Formula & System & Functional & Remark & Result \\
\hline
hydroxylated anatase TiO$_{2}$(001) (4.7 terminal OH nm⁻²) & reaction O-H* + O-Ti(C5H5)(NMe2)2* → (O)2Ti(C5H5)(NMe2)* + HNMe2 (later ligand exchange; following O-H* + TiCp(NMe2)3 → O-Ti(C5H5)(NMe2)2* + HNMe2; the grafted Ti is bonded to one O of the surface), 1.28 nm² cell & r²SCAN+rVV10 & not checked against measurements & reaction energy to the separated products 0.11 eV; reaction energy including product desorption, at the best site found 0.01 eV; surface reaction energy excluding product desorption 0.09 eV; desorption energy of the gas-phase product 0.02 eV \\
CF$_{2}$CCHCCF* dissociating to CCCHCCF$_{2}$* + F* on Al/Cu-terminated θ-CuAl$_{2}$(101) & - & RPBE//rev-vdW-DF2 & not checked against measurements & reaction energy E$_{rxn}$, non-interacting separate adsorbates -1.80 eV \\
SiOCN (amorphous, 11 at% H, model formula Si$_{40}$O$_{40}$N$_{18}$C$_{10}$H$_{14}$) & reaction Si-O + H2S → Si-SH + H-O of one molecule with one Si-O bond, mean over 3 typical bonds & rev-vdW-DF2 on r²SCAN+rVV10 geometries & the same calculation in r2SCAN+rVV10 missed its lab check on reaction energies; the glass is a bond-switching model; at some sites the attacked bond doesn't fully break & reaction energy ΔE referenced to the isolated molecule and the bare glass, negative if favorable 1.98 eV \\
otherwise clean GaN(10-10), strained by −1.5% in its plane & reaction CH3* + H* → CH4(g) (recombinative desorption) at two bonded surface atoms (Ga-CH3 and N-H), 1.28 nm² cell & RPBE//r²SCAN+rVV10 & not checked against measurements & reaction energy to the separated products 1.13 eV; surface reaction energy excluding product desorption 1.25 eV; desorption energy of the gas-phase product -0.12 eV \\